Computed values

Q: What does transition-state theory on ωB97M-V//r2SCAN+rVV10 give for the reaction O-H* + Ru(EtCp)2 → O-Ru(EtCp)* + EtCpH (Ru(EtCp)2 = bis(ethylcyclopentadienyl)ruthenium) at a full inhibitor layer of butanoic acid (bound by nPrCOOH + OH* → C4H7O2* + H2O; 3.4 per nm²) on amorphous SiO$_{2}$ with 4.1 OH/nm² (1.45 nm² supercell, gas pressure 10 Pa) (remark: not checked against measurements; a higher saddle may lie on the way; one patch of a glass that a learned potential made; the slab has a lower form; with estimated vibrations)?
A: The Arrhenius activation energy of the surface reaction starting from the adsorbed state at 250 °C is 4.18 eV, the decadic logarithm of the rate coefficient in s⁻¹ for reaction out of the adsorbed state at 250 °C is -29.2, the decadic logarithm of the reverse reaction rate constant, k in s⁻¹, at 250 °C is -0.5 and the log10 of the reaction probability at 250 °C is -39.0.

Task: estimate the transition-state theory on rev-vdW-DF2//r2SCAN+rVV10 result for the reaction N-H* + SiMe2Cl2 → N-SiMe2Cl* + HCl (SiMe2Cl2 = dichlorodimethylsilane) on a-Si$_{3}$N$_{4}$ surface bearing 4.3 NH$_{2}$ groups and 4.3 NH groups per nm² (1.16 nm² supercell, gas pressure 10 Pa) (remark: this method missed its lab check on sticking probabilities; its edge-sharing tetrahedra may be unusually reactive; one patch of a glass that a learned potential made; the slab has a lower form).
Answer: Arrhenius activation energy of the surface reaction starting from the adsorbed state at 250 °C 0.58 eV, decadic logarithm of the rate coefficient in s⁻¹ for reaction out of the adsorbed state at 250 °C 6.8 and log10 of the reaction probability at 250 °C -6.6

Q: What does transition-state theory on optB88-vdW//r2SCAN+rVV10 give for the reaction Hf(MeCp)2Me(OMe) → Hf(MeCp)2(OMe)* + Me* (Hf(MeCp)2Me(OMe) = methoxo(methyl)bis(methylcyclopentadienyl)hafnium) at a full inhibitor layer of butanethiol (bound by BuSH → C4H9S* + ½ H2; 6.1 per nm²), less one molecule per cell, on bare (111) face of copper (1.48 nm² supercell, gas pressure 10 Pa) (remark: not checked against measurements; a lower path may exist; a surface atom is drawn up, over an unknown barrier; an unconfirmed saddle; with estimated vibrations)?
A: The Arrhenius activation energy of the surface reaction starting from the adsorbed state at 250 °C is 2.76 eV, the decadic logarithm of the rate coefficient in s⁻¹ for reaction out of the adsorbed state at 250 °C is -15.0 and the log10 of the site-normalized forward reaction rate in s⁻¹ at 250 °C, treating the reaction as irreversible is -21.7.

Task: estimate the transition-state theory on optB88-vdW//r2SCAN+rVV10 result for the reaction O-H* + SiMe2(tBu)(NMe2) → O-SiMe2(tBu)* + HNMe2 (SiMe2(tBu)(NMe2) = (tert-butyl)(dimethylamino)dimethylsilane) on amorphous HfO$_{2}$ with 6.7 OH/nm² (1.19 nm² supercell, gas pressure 10 Pa) (remark: r2SCAN+rVV10 missed its lab check on sticking probabilities; one patch of a glass that a learned potential made).
Answer: Arrhenius activation energy of the surface reaction starting from the adsorbed state at 250 °C 1.36 eV, decadic logarithm of the rate coefficient in s⁻¹ for reaction out of the adsorbed state at 250 °C -2.0, decadic logarithm of the reverse reaction rate constant, k in s⁻¹, at 250 °C -4.7 and log10 of the reaction probability at 250 °C -10.2

Task: estimate the transition-state theory on rev-vdW-DF2//r2SCAN+rVV10 result for the reaction Hhfac → C5HF6O2* + H* (by C-H scission; Hhfac = hexafluoroacetylacetone (enol)) on bare (0001) face of ruthenium (1.01 nm² supercell, gas pressure 10 Pa) (remark: this method missed its lab check on sticking probabilities).
Answer: Arrhenius activation energy of the surface reaction starting from the adsorbed state at 250 °C 0.59 eV, decadic logarithm of the rate coefficient in s⁻¹ for reaction out of the adsorbed state at 250 °C 8.2, decadic logarithm of the reverse reaction rate constant, k in s⁻¹, at 250 °C 6.9 and log10 of the reaction probability at 250 °C 0.0

Task: estimate the transition-state theory on rev-vdW-DF2//r2SCAN+rVV10 result for the reaction HfCp(NMe2)3 → C11H22HfN3* + H* (by C-H scission, on the surface's metal atoms; HfCp(NMe2)3 = (cyclopentadienyl)tris(dimethylamido)hafnium) on W(110), with half a layer of O in threefold hollows (2×1) (1.13 nm² cell, gas at 10 Pa) (remark: this method missed its lab check on sticking probabilities; crowded by its periodic images; with estimated vibrations).
Answer: Arrhenius activation energy of the surface reaction starting from the adsorbed state at 250 °C 0.89 eV, decadic logarithm of the rate coefficient in s⁻¹ for reaction out of the adsorbed state at 250 °C 4.3, decadic logarithm of the reverse reaction rate constant, k in s⁻¹, at 250 °C 4.1 and log10 of the reaction probability at 250 °C -7.1

Task: estimate the transition-state theory on r2SCAN+rVV10 result for the reaction MoF6 → MoF5* + F* on F-terminated amorphous Al$_{2}$O$_{3}$ (7.2 F nm⁻²) (1.11 nm² supercell, gas pressure 10 Pa) (remark: this method missed its lab check on sticking probabilities; a lower, reacted state exists; includes a rearrangement of the surface; one patch of a glass that a learned potential made; the slab has a lower form).
Answer: Arrhenius activation energy of the surface reaction starting from the adsorbed state at 250 °C 0.15 eV, log10 of the first-order pre-exponential factor for reaction of the adsorbed species in s⁻¹ at 250 °C 13.6, decadic logarithm of the rate coefficient in s⁻¹ for reaction out of the adsorbed state at 250 °C 12.2 and log10 of the site-normalized forward reaction rate in s⁻¹ at 250 °C, treating the reaction as irreversible 4.2

Q: What does transition-state theory on rev-vdW-DF2//r2SCAN+rVV10 give for the reaction MoCl5 → MoCl4* + Cl* at a full inhibitor layer of benzenethiol (bound by PhSH → C6H5S* + ½ H2; 2.8 per nm²), less one molecule per cell, on TiN (100), bare (1.78 nm² supercell, gas pressure 10 Pa) (remark: not checked against measurements; an unconfirmed saddle; the inhibitors move aside, over an unknown barrier; with estimated vibrations)?
A: The Arrhenius activation energy of the surface reaction starting from the adsorbed state at 400 °C is 1.14 eV, the decadic logarithm of the rate coefficient in s⁻¹ for reaction out of the adsorbed state at 400 °C is 4.7, the decadic logarithm of the reverse reaction rate constant, k in s⁻¹, at 400 °C is 9.7 and the log10 of the site-normalized forward reaction rate in s⁻¹ at 400 °C, treating the reaction as irreversible is 4.0.